| Formula | Symmetry | Case | Method | Result | observed |
|---|---|---|---|---|---|
| CuNiCo | P3m1 | - | DFT-LDA | cell volume per atom 10.3 Å^3/atom | - |
| InGaSSe | P-3m1 | +1.2% biaxial strain in the (0001) plane | PET-MAD-S 1.6+D3(BJ) (machine-learned potential) | total energy per atom referenced to zero strain 2.305 meV/atom; mean in-plane stress (negative in compression) 1.188 GPa | - |
| alpha-quartz-type AlPO$_4$ | - | - | SevenNet-0 (machine-learned potential) | ΔE$_f$ -2.70 eV atom⁻¹ | formation enthalpy = -1734 kJ/mol (hexagonal, 298.15 K) |
| Ti$_2$PbBaO$_6$ | P4/mmm | - | MACE-MPA-0 (machine-learned potential) | cell volume per atom 12.8 Å^3/atom | - |
| Al$_3$CuPtTi | Amm2 | pressurized to 6 GPa | GGA-PBEsol | DOS near E$_F$ (about ±0.2 eV) 0.450 states/eV per atom | - |
| ordered Sc$_{0.5}$Ga$_{0.5}$BN$_2$ | P$\bar{4}$2m | uniaxial strain ε = -0.8% along [110] | SevenNet-0 (machine-learned potential) | total energy per atom referenced to zero strain 0.590 meV/atom; uniaxial stress σ (positive in tension) -2.608 GPa | - |
| InBNAs | P$\bar{6}$m2 | - | PBEsol+D3(BJ) | hole conductivity effective mass (directional harmonic mean) 0.977 m_e | - |
| tetragonal PbTiO3 | P4mm | - | GW (G0W0 from PBE) | calculated lowest direct bandgap 4.435 eV | - |